Calculated properties

1. Cl diffusion along the coherent interface of Ir(111) with Ru(0001), coincidence lattice with 1:1 surface cells, θ = 0°, ε(Ru) = 0.5%, 0.5%: RPBE (remark: the same calculation in r2SCAN missed its lab check; an idealized interface) energy barrier for migration along [-101] of the pair formed by Cl on an Ir site and an Ir vacancy 2.93 eV, energy barrier for migration along [1-21] of the pair formed by Cl on an Ir site and an Ir vacancy 2.93 eV